Computed values

At the r²SCAN+rVV10 level, an ordinary Al–O bond near the interface between the Al₂SiO₅ film and the GaN(0001) surface (1.4 Å into the amorphous Al2SiO5 from interface 1, the Ga face, (0001), of GaN against Al2SiO5, total charge 0, reaction: among the atoms of Al-O + HF, a step that breaks O-H, O-Al, O-Al, Al-F, Al-O and Al-F and forms O-H, Al-O, Al-F and Al-O) (remark: one path at one site in one model; a more direct path may be much lower; an end point may not be fully relaxed; more than one step, with one saddle converged; not checked against measurements) shows an ETS − E(site⁰) − E(HF, gas) of 1.08 eV.